DFT results

Formula	System	Theory	Result
(2×1) Si(100) with H on every dimer atom, one each	etch step (*O)(*Si)(*SiH)SiH + H2O2(g) → (*O)(*SiH)SiH(OH) + *Si(OH) (H2O2 breaking the Si-Si back bond; O inserted in one of its back bonds), 1.18 nm² cell	r²SCAN+rVV10	length of the new Si-O bond in the product (shorter of two) 1.63 Å; length of the new Si-O bond in the product (longer of two) 1.66 Å
silanol-terminated SiO₂(101) in the α-cristobalite structure, α_OH = 4.9 OH/nm² (single silanols only)	reaction O-H* + Si(nPr)(OMe)3 → O-Si(OMe)3* + C3H8 (first ligand exchange), 1.63 nm² cell	r²SCAN+rVV10	length of the newly formed Si-O bond in the product 1.62 Å
β-Si3N4(0001) with 6.0 NH2 and 6.0 NH per nm²	etch step (*N)2(*NH)SiH + H2O(g) → (*N)2SiH(OH)···*NH2 (H2O adding across the Si-N back bond (to *NH)), 1.50 nm² cell	r²SCAN+rVV10	new Si-O bond length in the product 1.74 Å; new N-H bond length in the product 1.03 Å